The neutral B interstitial in Gd1 O4 Pd2 (I4_1/a, tetragonal) (supercell of 28 atoms) was studied in HISS, where its total spin magnetic moment of the cell equals 29 μ_B and its maximum site-projected spin moment equals 6.931 μ_B.
Within DFT (PBEsol), a F-on-O substitution (4-fold site) in Li1 O2 (P2_1/c, monoclinic) (1 in every 32 substituted) (remark: doubtful: the cell isn't fully relaxed) is found to have a total spin magnetic moment of the cell of 0.805 μ_B and a maximum site-projected spin moment of 0.345 μ_B.
Within optB88-vdW, a Ta-on-Mg substitution in ilmenite-type MgSiO3 (1 in every 8 substituted) is found to have a total spin magnetic moment of the cell of 3.001 μ_B and a maximum site-projected spin moment of 1.915 μ_B.
A Sn-on-Ga substitution (site 4 of 7) in Al1 Ga7 P2 Sb6 (Cm, monoclinic) (1 in every 21 substituted) was studied in DFT (PBEsol) (remark: doubtful), where its total spin magnetic moment of the cell equals 0.375 μ_B and its maximum site-projected spin moment equals 0.052 μ_B.
Within r2SCAN+rVV10, a P-on-S substitution in Al2 Co1 S4 (I4_1/amd, tetragonal) (1 in every 16 substituted) (remark: not the ground state; doubtful: the moment doesn't fit the electron count, so bands are partly filled on this k-mesh) is found to have a total spin magnetic moment of the cell of 11.46 μ_B and a maximum site-projected spin moment of 2.413 μ_B.
A neutral Br monovacancy in Br2 Cd1 Cl2 Rb2 (I4/mmm, tetragonal) (supercell of 35 atoms) was studied in HSE06 hybrid DFT (remark: doubtful), where its total spin magnetic moment of the cell equals 1 μ_B.
Within DFT-LDA, Sb substituting for Si in Si2SSe3 (Cm) (8.33% Sb) is found to have a total spin magnetic moment of the cell of 1 μ_B and a maximum site-projected spin moment of 0.264 μ_B.
Within r2SCAN meta-GGA, the neutral O self-interstitial in As1 Mn1 O1 Zn1 (P4/nmm, tetragonal) (supercell of 32 atoms) (remark: doubtful) is found to have a total spin magnetic moment of the cell of 1.225 μ_B.
Re substituting for Si (site 6 of 8) in 24R-SiC (R3m) (4.17% Re) was studied in r2SCAN+D3(BJ) (remark: doubtful: the moment doesn't fit the electron count, so bands are partly filled on this k-mesh), where its total spin magnetic moment of the cell equals 1.479 μ_B and its maximum site-projected spin moment equals 0.579 μ_B.
Within r2SCAN+D3(BJ), a N-on-O substitution in F1 H1 Hg1 O1 (P2_12_12_1, orthorhombic) (1 in every 8 substituted) is found to have a total spin magnetic moment of the cell of 1 μ_B and a maximum site-projected spin moment of 0.208 μ_B.
Within PBEsol+U, a Co-on-Be substitution in B3 BeTe (1 in every 16 substituted) is found to have a total spin magnetic moment of the cell of 2.998 μ_B and a maximum site-projected spin moment of 2.528 μ_B.
A Ge-on-Mn substitution (4-fold site) in Cu1 Mn5 S8 (I-4m2, tetragonal) (1 in every 10 substituted) was studied in HISS, where its total spin magnetic moment of the cell equals 11 μ_B and its maximum site-projected spin moment equals 4.220 μ_B.
A neutral Rb monovacancy in K2PtCl6-type Rb2ZrCl6 (supercell of 36 atoms) was studied in DFT (PBEsol) (remark: doubtful), where its total spin magnetic moment of the cell equals 0.995 μ_B.
Within HSE06 hybrid DFT, Ag substituting for Fe in K2FeGeTe4 (I-42m) (1 in 4) is found to have a total spin magnetic moment of the cell of 13 μ_B and a maximum site-projected spin moment of 3.873 μ_B.
Within r2SCAN+D3(BJ), a neutral Mg monovacancy (next to 1 S and 3 Se) in Mg3 S2 Se5 Zn4 (R3m, rhombohedral) (supercell of 42 atoms) (remark: doubtful: the moment doesn't fit the electron count, so bands are partly filled on this k-mesh) is found to have a total spin magnetic moment of the cell of 1.887 μ_B and a maximum site-projected spin moment of 0.355 μ_B.
Within r2SCAN+rVV10, a Ta-on-Hf substitution in Al2 Co1 Hf1 (P4/mmm, tetragonal) (1 in every 8 substituted) (remark: doubtful) is found to have a total spin magnetic moment of the cell of 5.989 μ_B.
Within DFT (PBEsol), an Ag-on-Mg substitution (site 2 of 6) in ordered Mg0.75Zn0.25O (R3m, rhombohedral) (16.7% Ag doping) is found to have a total spin magnetic moment of the cell of 1 μ_B and a maximum site-projected spin moment of 0.379 μ_B.
A Hg-on-Cu substitution in Cu2 Ge1 Mn1 S4 (I-42m, tetragonal) (1 in every 8 substituted) was studied in optPBE-vdW, where its total spin magnetic moment of the cell equals 19.02 μ_B and its maximum site-projected spin moment equals 4.045 μ_B.
Within r2SCAN+D3(BJ), a Ti-on-Hg substitution in zinc-blende HgSe (1 in every 16 substituted) (remark: doubtful: the moment doesn't fit the electron count, so bands are partly filled on this k-mesh) is found to have a total spin magnetic moment of the cell of 1.666 μ_B and a maximum site-projected spin moment of 1.199 μ_B.
An O-on-P substitution (next to 4 Al) in ordered In0.2Al0.8P (I-4, tetragonal) (1 in every 15 substituted) was studied in DFT (PBEsol) (remark: doubtful: the moment doesn't fit the electron count, so bands are partly filled on this k-mesh), where its total spin magnetic moment of the cell equals 0.644 μ_B and its maximum site-projected spin moment equals 0.018 μ_B.
The neutral Sc self-interstitial in As1 Mn1 O1 Sc1 (P4/nmm, tetragonal) (supercell of 32 atoms) was studied in DFT (PBEsol) (remark: doubtful), where its total spin magnetic moment of the cell equals 10.6 μ_B.
Within r2SCAN meta-GGA, K substituting for Ca (site 1 of 2) in Ca3V2O8 (C2/m) (8.33% K) (remark: doubtful) is found to have a total spin magnetic moment of the cell of 1.001 μ_B.
Within PBEsol+SOC, a Hf-on-Mo substitution (site 2 of 2) in beta′-MoO3 (P2_1/c, monoclinic) (1 in every 8 substituted) is found to have a total spin magnetic moment of the cell of 2 μ_B, a maximum site-projected spin moment of 0.543 μ_B and a largest magnitude of the atomic orbital moment μ_L of 0.012 μ_B.
Within DFT (PBEsol), a neutral Y vacancy (site 1 of 2) in Y2InAlN4 (Pm) (32-atom cell) is found to have a total spin magnetic moment of the cell of 3 μ_B and a maximum site-projected spin moment of 0.501 μ_B.